Calculated properties

We ran DFT (PBEsol) on TaGeSi [I4mm, tetragonal] and found that its ρλ perpendicular to the c-axis is 12.03 10⁻¹⁶ Ω m² and its ρ × λ parallel to the c axis is 16.32 10⁻¹⁶ Ω m².
We ran r2SCAN meta-GGA on Pt2PdGa [P4/mmm] and found that its ρλ perpendicular to the c-axis is 7.608 10⁻¹⁶ Ω m² and its ρ × λ parallel to the c axis is 10.85 10⁻¹⁶ Ω m².
When ordered W0.5Mo0.5N [P3m1, trigonal] is calculated with r2SCAN meta-GGA, the ρλ perpendicular to the c-axis is 10.83 10⁻¹⁶ Ω m² and the ρ × λ parallel to the c axis is 7.101 10⁻¹⁶ Ω m².
We ran r2SCAN meta-GGA on NbRh2Zn [P4/mmm, tetragonal] and found that its ρλ perpendicular to the c-axis is 6.669 10⁻¹⁶ Ω m² and its ρ × λ parallel to the c axis is 6.964 10⁻¹⁶ Ω m².